Calculated properties

At the DFT-r2SCAN level, the point defect S_Te (site 2 of 2) in rhombohedral RbScTe₂ (R3m) (1 in 14) shows a substitution energy of -0.71 eV. According to optPBE-vdW, the point defect Nb_Ta in TaV₂ Laves phase (Fd3̄m) (1 in 8) has a substitution energy of 0.18 eV. According to PET-MAD-S 1.6 (machine-learned potential), the point defect Cu_Rh in orthorhombic LaRhNiAl₂ (Cmme) (1 in 6) has a substitution energy of 1.50 eV. At the DFT-r2SCAN level, the point defect Sb_S in triclinic CsSnTe₂S (P1̄) (1 in 6) shows a substitution energy of 2.06 eV.